(100) Au2 Rh1 Y1 surface [I-4m2, no. 119], film 10.4 angstroms in thickness by PET-MAD-S 1.6 (machine-learned potential) => surface energy σ 1.4 J m⁻²
Ca2Au2Al [C2/c], (100) surface, 9.8 Å film by DFT (r2SCAN) => surface energy σ 0.7 J m⁻²
(010) Be1 Cu1 Ga1 Se3 surface [Cm, no. 8], film 7.7 angstroms in thickness by DFT (r2SCAN) => surface energy σ 0.4 J m⁻²
(100) Bi1 In2 Ti5 surface [I4/mmm, no. 139], film 10.4 angstroms in thickness by DFT (r2SCAN) => surface energy σ 1.4 J m⁻²
(11-20) Ba2 Cu1 Pt1 Zn6 surface [R-3m, no. 166], film 9.9 angstroms in thickness by hybrid DFT (HSE06) (remark: doubtful: it includes the strain energy of another functional's geometry) => surface energy σ 0.8 J m⁻²
Co4Ni5 [I4/mmm], (100) surface, 14.7 Å film by MEAM (force field) => surface energy σ 2.0 J m⁻²
Na2SrO2 [P-3m1], (11-20) surface, 5.6 Å film by hybrid DFT (HSE06) => surface energy σ 0.9 J m⁻²
Pt3Si [Pnma], (100) surface, 8.3 Å film by DFT (r2SCAN) => surface energy σ 1.8 J m⁻²
(11-20) Ba1 Ir1 Ni1 Zn1 surface [R3m, no. 160], film 8.5 angstroms in thickness by DFT (r2SCAN) => surface energy σ 1.2 J m⁻²
(001) In2 Te1 surface [C2/m, no. 12], film 18.5 angstroms in thickness by hybrid DFT (HSE06) (remark: doubtful: it includes the strain energy of another functional's geometry) => surface energy σ 0.0 J m⁻²
(100) Ge1 Ir1 Mg1 surface [P4/nmm, no. 129], film 8.2 angstroms in thickness by DFT (r2SCAN) => surface energy σ 1.3 J m⁻²
(111) K2PtCl6-type rubidium hafnium chloride surface, film 5.8 angstroms in thickness by DFT-PBEsol => surface energy σ 0.1 J m⁻²
(10-10) Al3 Ge2 La3 Rh1 surface [P-62m, no. 189], film 18.7 angstroms in thickness by hybrid DFT (HSE06) (remark: doubtful: it includes the strain energy of another functional's geometry) => surface energy σ 1.0 J m⁻²
ZrBi [P4/nmm], (100) surface, 11.9 Å film by DFT (r2SCAN) => surface energy σ 1.2 J m⁻²
WNiSi [Pnma], (001) surface, 13.9 Å film by SevenNet-l3i5 (machine-learned potential) => surface energy σ 2.4 J m⁻²
(100) Ag1 Co1 Y4 surface [C2/c, no. 15], film 8.1 angstroms in thickness by HISS (remark: doubtful: it includes the strain energy of another functional's geometry) => surface energy σ 1.0 J m⁻²